Formula & Symmetry & Case & Theory & Density of states within about 0.2 eV of the Fermi level [states/eV per atom] & Mean Fermi velocity [10⁵ m/s] \\
\hline
Au & Fm-3m & at 3 GPa & DFT-r2SCAN & 0.268 & 14.34 \\